Simulation summary

Task: estimate the HSE06@PBE result for ZnSiO3 (zinc metasilicate) (space group R32, No. 155) (-2% uniaxial strain parallel to [0001]).
Answer: theoretical minimum direct energy gap 5.839 eV

Q: What does revTPSS give for LaHfNO2 (space group Pmma, No. 51) (at 9 gigapascals)?
A: The electron effective mass is 0.47 mₑ.

Task: estimate the DFT-PBEsol result for Ni4Ag5Sn3 (space group P3m1, No. 156) (at 6 gigapascals).
Answer: DOS within ~0.4 eV of EF 0.493 states/eV per atom

Task: estimate the WC result for cubic double perovskite strontium nickel tungstate.
Answer: net spin moment 0.20 μ_B/atom

Q: What does GLLB-SC give for MgCd2SSe2 (space group Imm2, No. 44) (remark: doubtful)?
A: The hole effective mass mh* harmonically averaged over directions is 0.434 mₑ.

In experiments on unstrained MnB2 (P6/mmm), the saturation moment per atom is 0.19 μB (per Mn atom, corrected for Mn3B4 impurity).
Q: What does DFT (r2SCAN) give for MnB2 (manganese diboride) (space group P6/mmm, No. 191) (biaxially strained by +0.8% in the (0001) plane)?
A: The net spin moment is 0.00 μ_B/atom.

Q: What does WC give for Hg4TeSe2S (space group P-42m, No. 111) (remark: doubtful: it includes the strain energy of another functional's geometry)?
A: The formation enthalpy is -0.15 eV atom⁻¹.

Task: estimate the PBE+D4 result for ZnGa2S4 (zinc gallium sulfide) (space group Ama2, No. 40).
Answer: formation enthalpy -0.86 eV atom⁻¹